compound; system; method; remark; ΔE_ads (negative means binding) [eV]
isobutane adsorbed on hydroxylated α-Al2O3(0001), with 15.3 bridging OH per nm²; coverage 0.73 per nm², intact; r2SCAN+rVV10 in VASP; not checked against measurements; -0.38
trifluoroacetylacetone (enol) adsorbed on Si(100)-(2×1), with one H on each dimer atom; coverage 0.85 per nm², intact; r2SCAN+rVV10; "not checked against measurements; at best metastable, as a reacted form is lower in r2SCAN+rVV10"; -0.38
Ru(acac)3 adsorbed on hydroxylated monoclinic HfO2(-111), with 2.3 terminal OH and 2.3 bridging OH per nm²; coverage 0.57 per nm², intact; ωB97M-V//r2SCAN+rVV10; "not checked against measurements; partly dissociated, with a bond stretched by over 18%"; -2.60
InCl3 adsorbed on amorphous SiO2 with 4.1 OH per nm²; coverage 0.69 per nm², intact; HSE06-D3//r2SCAN+rVV10; "the same calculation in r2SCAN+rVV10 missed its lab check; one small patch, and a learned potential made the glass; counts from the monomer, though the vapour can be largely dimers; the surface is metastable, as it has a lower form"; -1.46